hybrid DFT (HSE06) gives the (100) facet of Al2GaMg2 (P2/m, #10) (13.0 Å film) an electronic DOS in a window of about ±0.2 eV centered on the Fermi energy of 0.301 states/eV per atom.
hybrid DFT (HSE06) predicts that the (001) facet of Ga2AuBa (Cmcm, #63) (10.8 Å film) has an electronic DOS in a window of about ±0.2 eV centered on the Fermi energy of 0.421 states/eV per atom.
DFT-PBEsol gives a slab model of the (010) surface of NbTa2AsP2 (about 15 Å thick ({10-10} on the underlying hexagonal axes), with W for the outermost Ta) an electronic DOS in a window of about ±0.2 eV centered on the Fermi energy of 0.531 states/eV per atom.
hybrid DFT (HSE06) gives the (11-20) facet of Ni2Co3Fe (P3m1, #156) (3.7 Å film) an electronic DOS in a window of about ±0.2 eV centered on the Fermi energy of 0.172 states/eV per atom, a spin polarization near the Fermi level of 27.48 % and a largest local magnetic moment (spin contribution) of 3.294 Bohr magnetons.